Computed values

* LiAgAl2 (Fm-3m, #225): r2SCAN meta-GGA net magnetic moment μ 0.0 μB/atom